Task: estimate the r²SCAN+rVV10 result for polar orthorhombic (Pca21) HfO₂ with Sn on 18.8% of the cation sites (stress-free, one quasi-random Hf26Sn6O64 cell, single domain, axis 1 the long one and 3 along the polarization as counted from fluorite).
Answer: e33 (clamped-ion) 0.56 C m⁻², e33 (internal-strain contribution) -2.97 C m⁻² and clamped-ion elastic constant C33 449 GPa

Task: estimate the r²SCAN+rVV10 result for wurtzite GaN with Zn on 25% of the cation sites and Zr on 25% of the cation sites (stress-free, one quasi-random Ga24Zn12Zr12N48 cell, single domain).
Answer: e33 (clamped-ion) -0.91 C m⁻², e33 (internal-strain contribution) 3.65 C m⁻² and clamped-ion elastic constant C33 369 GPa

Q: What does r²SCAN+rVV10 give for Gd-doped wurtzite Al₀.₆₇Sc₀.₃₃N with Gd on 4.17% of cation sites (stress-free, one quasi-random Al30Sc16Gd2N48 cell, single domain)?
A: The e33 (clamped-ion) is -0.51 C m⁻², the e33 (internal-strain contribution) is 3.09 C m⁻² and the clamped-ion elastic constant C33 is 354 GPa.

Q: What does r²SCAN+rVV10 give for HfO₂ in space group Pca2₁ (No. 29) (stress-free, single domain, axis 1 the long one and 3 along the polarization as counted from fluorite)?
A: The e33 (clamped-ion) is 0.62 C m⁻², the e33 (internal-strain contribution) is -2.02 C m⁻² and the clamped-ion elastic constant C33 is 455 GPa.

Task: estimate the r²SCAN+rVV10 result for HfO₂:Ca (Pca2₁, 3.12% cation-site substitution, 1.56% of O sites vacant for charge balance) ((111) film at +2% biaxial strain, one quasi-random Hf31CaO63 cell, single domain, axis 1 the long one and 3 along the polarization as counted from fluorite).
Answer: e33 (clamped-ion) 0.57 C m⁻², e33 (internal-strain contribution) -1.81 C m⁻² and clamped-ion elastic constant C33 427 GPa

Task: estimate the r²SCAN+rVV10 result for HfO₂:Ca (Pca2₁, 9.38% cation-site substitution, 4.69% of O sites vacant for charge balance) (stress-free, one quasi-random Hf29Ca3O61 cell, single domain, axis 1 the long one and 3 along the polarization as counted from fluorite) (remark: the polar phase is strongly distorted; a more distorted form of the stress-free polar phase is lower).
Answer: e33 (clamped-ion) 0.37 C m⁻², e33 (internal-strain contribution) -0.53 C m⁻² and clamped-ion elastic constant C33 441 GPa

Task: estimate the r²SCAN+rVV10 result for Hf₀.₅Zr₀.₅O₂:Sr (Pca2₁, 3.12% cation-site substitution, 1.56% of O sites vacant for charge balance) ((111) film at +3% biaxial strain, one quasi-random Zr16Hf15SrO63 cell, single domain, axis 1 the long one and 3 along the polarization as counted from fluorite) (remark: functionals disagree widely).
Answer: e33 (clamped-ion) 0.56 C m⁻² and e33 (internal-strain contribution) -2.14 C m⁻²

Q: What does r²SCAN+rVV10 give for wurtzite-structure GaN containing 8.33 at.% zinc and 8.33 at.% titanium relative to total cations ((0001) film at +2% biaxial strain, one quasi-random Ga40Zn4Ti4N48 cell, single domain)?
A: The e33 (clamped-ion) is -0.87 C m⁻², the e33 (internal-strain contribution) is 2.12 C m⁻² and the clamped-ion elastic constant C33 is 410 GPa.

Task: estimate the r²SCAN+rVV10 result for polar orthorhombic (Pca21) ZrO2 with Ga on 3.12% of the cation sites, Sc on 3.12% of the cation sites and compensating vacancies on 1.56% of the O sites (stress-free, one quasi-random Zr30GaScO63 cell, single domain, axis 1 the long one and 3 along the polarization as counted from fluorite).
Answer: e33 (clamped-ion) 0.62 C m⁻², e33 (internal-strain contribution) -2.00 C m⁻² and clamped-ion elastic constant C33 425 GPa

Task: estimate the r²SCAN+rVV10 result for polar orthorhombic (Pca21) ZrO2 with Ta on 12.5% of the cation sites and compensating vacancies on 3.12% of the cation sites (stress-free, one quasi-random Zr27Ta4O64 cell, single domain, axis 1 the long one and 3 along the polarization as counted from fluorite).
Answer: e33 (clamped-ion) 0.63 C m⁻², e33 (internal-strain contribution) -2.54 C m⁻² and clamped-ion elastic constant C33 428 GPa

Q: What does r²SCAN+rVV10 give for HfO₂:Sr (Pca2₁, 6.25% cation-site substitution, 3.12% of O sites vacant for charge balance) ((001) film at 0% biaxial strain, one quasi-random Hf30Sr2O62 cell, single domain, axis 1 the long one and 3 along the polarization as counted from fluorite)?
A: The e33 (clamped-ion) is 0.53 C m⁻², the e33 (internal-strain contribution) is -1.92 C m⁻² and the clamped-ion elastic constant C33 is 426 GPa.

Task: estimate the r²SCAN+rVV10 result for polar orthorhombic (Pca21) ZrO2 with N on 3.12% of the anion sites and F on 3.12% of the anion sites (stress-free, Zr32O60N2F2 cell, single domain, axis 1 the long one and 3 along the polarization as counted from fluorite).
Answer: e33 (clamped-ion) 0.62 C m⁻², e33 (internal-strain contribution) -1.96 C m⁻² and clamped-ion elastic constant C33 423 GPa